Simulation summary

formula	space group	functional	remark	result
ScNiIrSn	F-43m, No. 216	DFT-HSE06	-	sizes of the largest moments within atomic spheres (Ni) 0.96 μB
Rb2NaCdF6	Fm-3m, No. 225	DFT-HSE06	-	sizes of the largest moments within atomic spheres (Cd) 0.23 μB; sizes of the largest moments within atomic spheres (F) 0.20 μB
Sr2BiFeO6	Fm-3m	DFT-HSE06	-	sizes of the largest moments within atomic spheres (Fe) 3.97 μB
MnSbO4	Cmmm, No. 65	DFT-HSE06	-	sizes of the largest moments within atomic spheres (Mn) 3.36 μB
Ba4Y2Cu5PdO14	Pmmm	DFT-HSE06	-	sizes of the largest moments within atomic spheres (Cu) 0.69 μB; sizes of the largest moments within atomic spheres (Pd) 0.39 μB; sizes of the largest moments within atomic spheres (O) 0.27 μB
CoRuGaSi	F-43m, No. 216	DFT-HSE06	-	sizes of the largest moments within atomic spheres (Co) 1.26 μB; sizes of the largest moments within atomic spheres (Ru) 0.16 μB
Ni3ZrS3	R-3	DFT-HSE06	-	sizes of the largest moments within atomic spheres (Ni) 0.73 μB
Li2Fe(HPO4)(PO4)	P21, No. 4	DFT-HSE06	-	sizes of the largest moments within atomic spheres (Fe) 4.09 μB
Cs4K2CuSi2O8	P42/mnm, No. 136	DFT-HSE06	-	sizes of the largest moments within atomic spheres (Cu) 0.68 μB
Ca8Ru3N8	C2/m, No. 12	DFT-HSE06	-	sizes of the largest moments within atomic spheres (Ru) 0.41 μB; sizes of the largest moments within atomic spheres (N) 0.15 μB
CsHoMnCl6	P312, No. 149	DFT-HSE06	4f moments left out	sizes of the largest moments within atomic spheres (Mn) 4.51 μB
cubic LaNiO3	-	DFT-HSE06	-	sizes of the largest moments within atomic spheres (Ni) 1.18 μB